Simulation summary

When tetragonal C4NbTi3 in I4/mmm, tetragonal is calculated with isotropic Eliashberg theory in PBEsol, the superconducting temperature by isotropic Eliashberg theory is 0.8 K.
When tetragonal Co2HfSb2Zr in P-4m2, tetragonal is calculated with Meep, on r2SCAN with the gap of HSE06, the wire-grid extinction ratio at 365 nm is 47.4 dB and the wire-grid transmittance at 365 nm is 60 %.
When Zr6Co16As7 in Fm-3m is calculated with a learned potential, at 300 K with vibrations, on a structure that the potential relaxed and DFT didn't, the volume at 300 K with vibrations by a learned potential is 13.13 Å³ per atom.
When orthorhombic Bi2Ca2Cd in Cmc2_1, orthorhombic is calculated with r2SCAN+rVV10, the density is 6.60 g/cm³, the energy above competing phases is -8 meV/atom and the cohesive energy is 2.97 eV/atom.
When Mg3BeSe4 in I-42m (temperature: 300) is calculated with Boltzmann equation in PET-MAD, on a structure that the potential relaxed and DFT didn't, the mean lattice thermal conductivity at 300 K by the Boltzmann equation in a learned potential is 20.36 W/(m K), the lattice thermal conductivity in its best direction at 300 K by the Boltzmann equation in a learned potential is 20.99 W/(m K), the lattice thermal conductivity in its worst direction at 300 K by the Boltzmann equation in a learned potential is 19.11 W/(m K), the ratio of the best direction's lattice thermal conductivity to the worst's at 300 K by the Boltzmann equation in a learned potential is 1.10, the mean lattice thermal conductivity with one isotope of each element at 300 K by the Boltzmann equation in a learned potential is 22.30 W/(m K) and the mean width of the phonons, as a share of their frequency, at 300 K by the Boltzmann equation in a learned potential is 0.63 %.
When tetragonal Li3TaTe4 in I-42m, tetragonal (temperature: 300) is calculated with r2SCAN, the lattice thermal conductivity in its best direction at 300 K by the Boltzmann equation in r2SCAN is 1.18 W/(m K), the mean lattice thermal conductivity with one isotope of each element at 300 K by the Boltzmann equation in r2SCAN is 1.15 W/(m K), the share of the heat-carrying phonons' scattering that is by four-phonon collisions in r2SCAN at 300 K is 40 %, the free path beyond which half of the heat is carried at 300 K by the Boltzmann equation in r2SCAN is 33.2 nm, the lattice thermal conductivity along a at 300 K by the Boltzmann equation in r2SCAN is 1.18 W/(m K) and the lattice thermal conductivity along b at 300 K by the Boltzmann equation in r2SCAN is 1.18 W/(m K).
We ran r2SCAN on orthorhombic Lu5Pt6Ti in Amm2, orthorhombic and found that its net moment is 0.00 μB/atom.
We ran HSE06 with spin-orbit coupling where it matters, at 300 K on In5As3Se3 in Pmm2 and found that its density-of-states mass of the electrons in HSE06 is 0.09 mₑ.